First-principles data

r²SCAN+rVV10 gives a H monomer on bare RuO2(110) (remark: this method missed its lab check on barriers; the slab's magnetism may be an artefact) a hopping diffusion barrier in the second easiest direction of 2.307 eV.
r²SCAN+rVV10 predicts that a Nb adatom on Mo(211) (remark: this method missed its lab check on barriers; the program warned about an electronic state; the slab's magnetism may be an artefact) has a hopping diffusion barrier in the second easiest direction of 2.486 eV.
rev-vdW-DF2 gives a single Sb adatom on bare Si(100), with buckled dimers (p(2×2)) (remark: the same calculation in r2SCAN+rVV10 missed its lab check on barriers; the search for paths was incomplete; the adatom is metastable, as it's lower once it enters or rearranges the surface; probably depends on the cell's size) a hopping diffusion barrier in the second easiest direction of 0.859 eV.